Q: What does r2SCAN meta-GGA give for Ti8Mo2NiPt (I4/mmm) (-1.5% biaxial strain in the (100) plane)?
A: The lowest zone-centre optic mode frequency (negative when imaginary) is 21.77 1/cm.

Task: estimate the optB88-vdW result for IrHf₃Zr₂ (R3̄m, No. 166).
Answer: ΔH_f -0.39 eV/atom

Q: What does PET-OMat-S (machine-learned potential) give for Cd₄S₃O (P4̄3m, No. 215)?
A: The bulk modulus B_0 is 60 GPa.

Task: estimate the DFT (PBEsol) result for Ga₂PdPtTi₂ (P6̄m2, No. 187) (under 8 GPa pressure) (remark: without LO-TO splitting).
Answer: highest Γ-point phonon frequency 318 1/cm